DFT results

We ran ωB97M-V/SMD//B3LYP-D4 on the first intermediate in the aqueous cleavage of the Si-Si bond of SiF3-SiH3 (a cluster model of silicon) by HF2⁻ with NH4⁺ (3 further explicit waters, etchant at 1 mol/L, its parts already together, associative path; at this point: adduct) and found that its Wiberg bond index of the Si–Si bond to the leaving group is 0.90, its partial charge on the central Si from IAO population analysis is 1.67 e and its leaving Si atom charge (IAO) is 0.30 e.
When the first transition state in the aqueous cleavage of the Si-Si bond of SiH(OH)-SiH2 in the ring SiH(OH)(SiH2)5 (a cluster model of amorphous silicon) by HF (3 further explicit waters, etchant at 1 mol/L, associative path; at this point: Si-F forms and 2 H transfers) is calculated with ωB97M-V/SMD//B3LYP-D4, the Wiberg bond index of the Si–Si bond to the leaving group is 0.94, the partial charge on the central Si from IAO population analysis is 0.74 e, the leaving Si atom charge (IAO) is 0.16 e and the Wiberg index of the developing Si···F bond is 0.27.